1. CrB in Cmcm, +2.25% shear strain between [001] and [010]: DFT-PBEsol density of states within about 0.2 eV of the Fermi level 0.665 states/eV per atom, mean Fermi velocity 3.415 10⁵ m/s, energy relative to the unstrained cell 3.055 meV/atom, shear stress 5.364 GPa
2. TaPt₂ in I4/mmm: HISS+SOC density of states within about 0.2 eV of the Fermi level 0.279 states/eV per atom, mean Fermi velocity 6.490 10⁵ m/s
3. Ti₃MoCN₃ in Pmm2: DFT-PBEsol density of states within about 0.2 eV of the Fermi level 0.424 states/eV per atom, shear modulus (Hill average) 187.4 GPa, Young's modulus (Hill average) 467.2 GPa, Poisson's ratio (Hill average) 0.247, longitudinal speed of sound in a polycrystal 9.346 km/s, transverse speed of sound in a polycrystal 5.420 km/s
4. NbZrTa2N4 in Pmm2: vdW-DF3-opt2 density of states within about 0.2 eV of the Fermi level 0.343 states/eV per atom